tetragonal Li₈Si (I4/mmm) by PET-OMAD-S (machine-learned potential) → formation energy -0.09 eV per atom